Simulation summary

Formula, Symmetry, System, Functional, Remark, Result
NbLi7, Fm-3m, -, DFT-LDA, doubtful: it includes the strain energy of another functional's geometry, formation energy per atom 0.4 eV atom⁻¹
HfZrB4, P6/mmm, -2% biaxial strain in the (10-10) plane, OFR2, -, V/N 10 A^3/atom
LiNCO, "Pm, monoclinic", -, HSE06 hybrid DFT, -, calculated band-gap energy 5.4 eV
BaMg2LaFe, "P4/mmm, tetragonal", (001) in-plane biaxial strain of -1%, PBEsol+DMFT, -, largest local d moment surviving at long times in the paramagnet 0.554 Bohr magnetons; maximum instantaneous local moment of a d shell 1.772 Bohr magnetons; quasiparticle mass renormalization 1.332